## BiAlTeO6 (P312)
r2SCAN results
mean Bi on-site force constant: 145 N/m
mean Al on-site force constant: 307 N/m
mean Te on-site force constant: 767 N/m
mean O on-site force constant: 234 N/m

## sulvanite Cu3NbTe4 (P-43m)
r2SCAN+rVV10 results
mean Cu on-site force constant: 81 N/m
mean Nb on-site force constant: 276 N/m
mean Te on-site force constant: 138 N/m

## Na2Mg2FeH8 (Pbam)
r2SCAN results
formation energy: -0.32 eV per atom

## Pu2C3-type yttrium sesquicarbide, electrons
HSE06 + spin-orbit coupling results
thermoelectric power at 900 K and a carrier density of 1e+18 cm⁻³: -11 μV K⁻¹
thermoelectric power at 900 K and a carrier density of 1e+19 cm⁻³: -11 μV K⁻¹
thermoelectric power at 900 K and a carrier density of 1e+20 cm⁻³: -15 μV K⁻¹
thermoelectric power at 900 K and a carrier density of 1e+21 cm⁻³: -47 μV K⁻¹

## α-beryllium hydride (Ibam, No. 72), holes
HSE06 + spin-orbit coupling results
thermoelectric power at 900 K and a carrier density of 1e+18 cm⁻³: 798 μV K⁻¹
thermoelectric power at 900 K and a carrier density of 1e+19 cm⁻³: 600 μV K⁻¹
thermoelectric power at 900 K and a carrier density of 1e+20 cm⁻³: 402 μV K⁻¹
thermoelectric power at 900 K and a carrier density of 1e+21 cm⁻³: 209 μV K⁻¹

## Ba3CaO4 (Amm2), electrons
r2SCAN + spin-orbit coupling results
thermoelectric power at 900 K and a carrier density of 1e+18 cm⁻³: -658 μV K⁻¹
thermoelectric power at 900 K and a carrier density of 1e+19 cm⁻³: -461 μV K⁻¹
thermoelectric power at 900 K and a carrier density of 1e+20 cm⁻³: -273 μV K⁻¹
thermoelectric power at 900 K and a carrier density of 1e+21 cm⁻³: -125 μV K⁻¹

## triclinic copper tungstate
r2SCAN results
total magnetic moment per atom: 0.00 μ_B/atom

## In2Se3 (indium(III) selenide) (Imm2, No. 44), absolute temperature 300 K
r2SCAN+rVV10 results
phonon frequency at 50% of cumulative κ_lat (grain size 100 nm): 43 cm⁻¹
phonon frequency at 90% of cumulative κ_lat (grain size 100 nm): 85 cm⁻¹